Computed values

[r2SCAN+D3(BJ)] TiBa2OS3 [Immm], cell parameters taken from Ba2HfOS3 (remark: without LO-TO splitting): highest Γ-point phonon frequency = 359 cm⁻¹
[GGA-PBEsol] B4P2AsSb [P3m1] (remark: without LO-TO splitting): highest Γ-point phonon frequency = 754 cm⁻¹
[r2SCAN+D3(BJ)] N3Cl [Cmc2_1] (remark: without LO-TO splitting): highest Γ-point phonon frequency = 2177 cm⁻¹
[rev-vdW-DF2] SnGeO2 [P4/nmm], +1% uniaxial strain along [100] (remark: without LO-TO splitting): highest Γ-point phonon frequency = 518 cm⁻¹
[MACE-MPA-0+D3(BJ) (machine-learned potential)] Ca2NaSbO [P4/mmm] (remark: without LO-TO splitting): highest Γ-point phonon frequency = 341 cm⁻¹
[HSE] FePdPt2 [P4/mmm], +1.5% uniaxial strain along [110], other dimensions held (remark: without LO-TO splitting): highest Γ-point phonon frequency = 215 cm⁻¹
[PET-OMAD-S (machine-learned potential)] CdZn3S3Te [Cm], +3% uniaxial strain along [100] (remark: without LO-TO splitting): highest Γ-point phonon frequency = 297 cm⁻¹
[r²SCAN] TiPtSi [P63mc] (remark: without LO-TO splitting): highest Γ-point phonon frequency = 339 cm⁻¹
[Stillinger-Weber (force field)] HgZnS2 [Pmn2_1] (remark: without LO-TO splitting): highest Γ-point phonon frequency = 538 cm⁻¹
[r²SCAN] Hg5SSe3Te [Imm2] (remark: without LO-TO splitting): highest Γ-point phonon frequency = 223 cm⁻¹
[PET-MAD-S 1.6 (machine-learned potential)] CdSe [R3m], -3% strain along [1-100], no Poisson relaxation (remark: without LO-TO splitting): highest Γ-point phonon frequency = 206 cm⁻¹
[PET-OMat-S (machine-learned potential)] Al3Fe2Mn [P4/mmm] (remark: without LO-TO splitting): highest Γ-point phonon frequency = 342 cm⁻¹
[HSE] GaAl3P3Sb [Cm], -1% uniaxial strain along [010] (remark: without LO-TO splitting): highest Γ-point phonon frequency = 429 cm⁻¹
[PET-MAD-S 1.6 (machine-learned potential)] Rb2CdF6 [Fm-3m] (remark: without LO-TO splitting): highest Γ-point phonon frequency = 487 cm⁻¹
[r²SCAN] MnNb4 [I4/m] (remark: without LO-TO splitting): highest Γ-point phonon frequency = 254 cm⁻¹
[MACE-MPA-0 (machine-learned potential)] La2SmO4Br [P4/mmm] (remark: without LO-TO splitting): highest Γ-point phonon frequency = 522 cm⁻¹
[GGA-PBEsol] Cd2Zn3Se3Te2 [R3m] (remark: without LO-TO splitting): highest Γ-point phonon frequency = 227 cm⁻¹
[MACE-MPA-0 (machine-learned potential)] Na2TeBr4I2 [I4/m] (remark: without LO-TO splitting): highest Γ-point phonon frequency = 153 cm⁻¹
[GGA-PBEsol] HfPdAgCd [F-43m] (remark: without LO-TO splitting): highest Γ-point phonon frequency = 155 cm⁻¹
[SevenNet-l3i5 (machine-learned potential)] In4Al2AsPSb4 [C2], at 1 GPa (remark: without LO-TO splitting): highest Γ-point phonon frequency = 357 cm⁻¹
[CHGNet 0.3.0 (machine-learned potential)] B2 AlRh [Pm-3m], (110) in-plane biaxial strain of -3% (remark: without LO-TO splitting): highest Γ-point phonon frequency = 236 cm⁻¹
[MACE-MPA-0 (machine-learned potential)] Cd3SnTe4 [R-3m] (remark: without LO-TO splitting): highest Γ-point phonon frequency = 121 cm⁻¹
[GGA-PBEsol] InK2RbCl4 [P2/m], +1.5% equibiaxial strain in (001), other strain components zero (remark: without LO-TO splitting): highest Γ-point phonon frequency = 141 cm⁻¹
[MACE-MPA-0 (machine-learned potential)] η-Sn4Au [Ccce], (001) in-plane biaxial strain of +0.8% (remark: without LO-TO splitting): highest Γ-point phonon frequency = 119 cm⁻¹